Computed values

Q: What does rev-vdW-DF2//r²SCAN+rVV10 give for the reaction SiH2Cl2(g) → SiHCl2* + H* (dissociative adsorption) at the two atoms of one dimer (bare Si and bare Si) on biaxially strained (−1.5%) clean Si(001)-(2×1) (lateral cell area of 2.29 nm²) (remark: r2SCAN+rVV10 missed its lab check on barriers)?
A: The Ea from the adsorbed state is 0.32 eV, the transition-state energy relative to the separated reactants is -0.14 eV, the Ea,rev is 2.01 eV and the overall reaction barrier, maximum energy rise from any state to a subsequent state is 0.32 eV.

Q: What does HSE06-D3(BJ)//r²SCAN+rVV10 give for the etch step (*O)2Si(CH3)2 + HF(g) + H2O(g) → (*O)SiF(CH3)2 + *OH + H2O(g) (HF breaking the Si-O back bond, with H2O as the proton's relay) on amorphous SiO2 functionalized with Si-CH3 at 4.1 groups per nm² (site: Si, initial bonds: O 1.64 Å, O 1.65 Å, C 1.84 Å, C 1.85 Å, bond broken: 1.65 Å, cell area: 1.45 nm²) (remark: r2SCAN+rVV10 missed its lab check on barriers; a lower adsorbed state, with the proton already passed, may exist; may include the release of crowding strain; one patch of a glass that a learned potential made; one site of one small amorphous model)?
A: The Ea (from the adsorbed state) is 1.43 eV.